Calculated properties

one-shot HSE06 on r²SCAN+rVV10 orbitals and geometries gives a slab model of the orthorhombic Pca21 ZrO2 (100) surface (free-standing, 6 cation layers) (polar axis ∥ c, uncapped, 1×2 cell, Zr-site Ca doping in the surface cation plane, 1 Ca and 1 O vacancy per 51 Å²) (remark: not checked against measurements; the doped film is only metastable; the k-mesh can miss a band edge) an ionization energy (IE) on the side nearer the dopant atoms of 7.67 eV, an ionization energy I of the face farther from the dopants of 8.36 eV, an electron affinity (E_vac − E_C), near-dopant face of 2.45 eV, an electron affinity of the far surface of 3.14 eV and a computed energy gap (counting any surface states) of 5.22 eV. one-shot HSE06 on r²SCAN+rVV10 orbitals and geometries gives a freestanding TiO2 thin film with (110) surfaces and 4 cation layers derived from the orthorhombic α-PbO2-type structure (Pbcn) (indexed with a = 4.5 Å, b = 5.5 Å, c = 4.9 Å, coverage of 3 H2O per 35 Å² on each surface) (remark: this method missed its lab check; some molecules are loosely bound and turn easily; sensitive to the arrangement of H; the k-mesh can miss a band edge) an ionization energy (IE) from the bulk VBM to the higher of the two faces' vacuum levels of 7.91 eV and a bulk-based ionization potential (IP) of the surface with lower E_vac of 7.51 eV. r²SCAN+rVV10 predicts that a vacuum-separated HfO2 (100) slab containing 8 cation planes and constructed from the tetragonal structure (space group P42/nmc) (indexed with a = 3.6 Å, b = 3.6 Å, c = 5.2 Å, 1 × (O → 2 F) per 37 Å² surface cell on each side) (remark: the same calculation in HSE06 missed its lab check; it may have no barrier to the lower form; only metastable; the k-mesh can miss a band edge) has a mean bulk-based ionization potential (IP) of the top and bottom surfaces of 8.38 eV. r²SCAN+rVV10 gives a vacuum-separated Hf0.5Zr0.5O2 (101) slab containing 6 cation planes and constructed from the tetragonal structure (space group P42/nmc) (indexing cell 3.6 × 3.6 × 5.2 Å, Hf–Zr alternating-plane order, bare faces, 2 Nd-for-Hf and 1 O vacancy per 45 Å² cell, dopants in the surface cation layer) (remark: not checked against measurements; the doped film is only metastable; the k-mesh can miss a band edge; 4f levels left out) an ionization energy (IE) on the side nearer the dopant atoms of 6.86 eV, an ionization energy I of the face farther from the dopants of 7.15 eV, an electron affinity (E_vac − E_C), near-dopant face of 2.48 eV, an electron affinity of the far surface of 2.77 eV and a computed energy gap (counting any surface states) of 4.38 eV. one-shot HSE06 on r²SCAN+rVV10 orbitals and geometries gives a slab model of the orthorhombic Pca21 ZrO2 (001) surface (free-standing, 6 cation layers) (polar axis along c, 1×2 cell of 53 Å² with 2 Gd on Zr sites in the middle layers, 1 O vacancy, and 2 each of OH⁻ added on the positive face and H⁺ on the negative face) (remark: not checked against measurements; the doped film is only metastable; sensitive to the arrangement of H; the k-mesh can miss a band edge; 4f levels left out) a surface ionization energy at the positive end of the polarization of 7.31 eV, a VBM depth below the vacuum level of the negative polar face of 7.80 eV, a depth of the conduction band minimum below the vacuum level of the positive polar face of 2.13 eV, an electron affinity (EA) on the face with negative polarisation charge of 2.62 eV and a computed energy gap (counting any surface states) of 5.18 eV. one-shot HSE06 on r²SCAN+rVV10 orbitals and geometries gives a slab model of the orthorhombic Pca21 HfO2 (111) surface (free-standing, 6 cation layers) (polar axis c, with 1 × (OH⁻ added on the positive face and H⁺ added on the negative face), doped with 1 Ti for Hf per 45 Å² cell, dopants in the outermost cation layer at the polarization's positive face) (remark: not checked against measurements; sensitive to the arrangement of H; the k-mesh can miss a band edge) a surface ionization energy at the positive end of the polarization of 7.33 eV, a VBM depth below the vacuum level of the negative polar face of 6.75 eV, a depth of the conduction band minimum below the vacuum level of the positive polar face of 2.37 eV, an electron affinity (EA) on the face with negative polarisation charge of 1.79 eV and a computed energy gap (counting any surface states) of 4.96 eV. r²SCAN+rVV10 gives a vacuum-separated Hf0.5Zr0.5O2 (110) slab containing 8 cation layers and constructed from the monoclinic structure (space group P21/c) (Hf/Zr in alternate layers, double-sided adsorption, 1 HCl per side, cell area 38 Å²) (remark: not checked against measurements; sensitive to the arrangement of H; the k-mesh can miss a band edge) an ionization potential (IP) at the face with the higher vacuum level of 8.02 eV, an ionization energy of the surface with the lower vacuum level of 7.90 eV, an electron affinity (EA) at the higher-vacuum-level face of 3.78 eV, an electron affinity (E_vac − E_C), lower-E_vac surface of 3.65 eV and a computed energy gap (counting any surface states) of 4.25 eV. r²SCAN+rVV10 gives a free-standing (101) film of 6 cation layers cut from anatase (I41/amd) TiO2 (2×1 cell, bare, doped with 2 Gd for Ti and 1 O vacancy per 39 Å² cell, dopants in the middle layers) (remark: not checked against measurements; the k-mesh can miss a band edge; 4f levels left out) an ionization potential (IP) at the face with the higher vacuum level of 7.71 eV, an ionization energy of the surface with the lower vacuum level of 7.44 eV, an electron affinity (EA) at the higher-vacuum-level face of 4.94 eV, an electron affinity (E_vac − E_C), lower-E_vac surface of 4.68 eV and a computed energy gap (counting any surface states) of 2.77 eV. one-shot HSE06 on r²SCAN+rVV10 orbitals and geometries predicts that a vacuum-separated ZrO2 (111) slab containing 6 cation layers and constructed from the monoclinic structure (space group P21/c) (without passivation, 1 Ti_Zr per 49 Å² cell, dopants in the slab's central layers) (remark: not checked against measurements; the k-mesh can miss a band edge) has an ionization potential (IP) at the face with the higher vacuum level of 7.86 eV, an ionization energy of the surface with the lower vacuum level of 7.66 eV, an electron affinity (EA) at the higher-vacuum-level face of 2.90 eV, an electron affinity (E_vac − E_C), lower-E_vac surface of 2.70 eV and a computed energy gap (counting any surface states) of 4.96 eV. r²SCAN+rVV10 predicts that a free-standing (111) film of 6 cation layers cut from polar orthorhombic (Pca21) ZrO2 (polar axis c, 1×2 cell, with 2 × (OH⁻ added on the positive face and H⁺ added on the negative face), doped with 2 Y for Zr and 1 O vacancy per 92 Å² cell, dopants in the outermost cation layer at the polarization's positive face) (remark: not checked against measurements; sensitive to the arrangement of H; the k-mesh can miss a band edge) has a surface ionization energy at the positive end of the polarization of 6.58 eV, a VBM depth below the vacuum level of the negative polar face of 6.30 eV, a depth of the conduction band minimum below the vacuum level of the positive polar face of 2.29 eV, an electron affinity (EA) on the face with negative polarisation charge of 2.02 eV and a computed energy gap (counting any surface states) of 4.29 eV. one-shot HSE06 on r²SCAN+rVV10 orbitals and geometries gives a free-standing (011) film of 8 cation layers cut from polar orthorhombic (Pca21) ZrO2 (polar axis c, bare) (remark: this method missed its lab check; it may have no barrier to the lower form; only metastable; the k-mesh can miss a band edge) an IP (bulk VBM, P⁺ surface) of 6.09 eV and a depth of the bulk valence band maximum below the vacuum level of the negative polar face of 7.79 eV. one-shot HSE06 on r²SCAN+rVV10 orbitals and geometries gives a (10-10) slab in vacuum with 6 cation layers cleaved from bulk wurtzite AlN (space group P6_3mc) (3×2 cell with bare faces: 1 Sc substituted for Al, 92 Å² cell, dopant layer = 2nd cation layer from the surface) (remark: not checked against measurements; the k-mesh can miss a band edge) an ionization energy (IE) on the side nearer the dopant atoms of 6.35 eV, an ionization energy I of the face farther from the dopants of 6.46 eV, an electron affinity (E_vac − E_C), near-dopant face of 2.44 eV, an electron affinity of the far surface of 2.55 eV and a computed energy gap (counting any surface states) of 3.91 eV.